- EuBS3O12 (C2/c): DFT (r2SCAN) nearest neighbours (S–O) 1.43 Å, nearest neighbours (B–O) 1.45 Å, nearest neighbours (Eu–O) 2.31 Å
- monoclinic LaYMn2Si4 (Pm): DFT (r2SCAN) nearest neighbours (Mn–Si) 2.34 Å, nearest neighbours (Si–Si) 2.42 Å, nearest neighbours (Y–Si) 2.96 Å, nearest neighbours (La–Si) 3.06 Å
- orthorhombic Sc3Ir4Al (Pmmm): DFT (r2SCAN) nearest neighbours (Ir–Al) 2.65 Å, nearest neighbours (Sc–Ir) 2.69 Å
- Sc5O (C2/c): DFT (r2SCAN) nearest neighbours (Sc–O) 2.17 Å
- monoclinic Ba3InGa (C2/m): DFT (r2SCAN) nearest neighbours (Ga–Ga) 2.79 Å, nearest neighbours (Ba–Ga) 3.26 Å, nearest neighbours (Ba–In) 3.56 Å
- monoclinic RbMoCl6 (Cm): r2SCAN+U+rVV10 nearest neighbours (Mo–Cl) 2.28 Å, nearest neighbours (Rb–Cl) 3.39 Å
- orthorhombic Fe3RhPd4 (Pmma): DFT (r2SCAN) nearest neighbours (Fe–Pd) 2.64 Å, nearest neighbours (Fe–Rh) 2.66 Å, nearest neighbours (Pd–Pd) 2.67 Å, nearest neighbours (Fe–Fe) 2.69 Å
- tetragonal Ca2Eu2P2O (I4/mmm): DFT (r2SCAN) nearest neighbours (Ca–O) 2.26 Å, nearest neighbours (Eu–O) 2.70 Å, nearest neighbours (Eu–P) 3.01 Å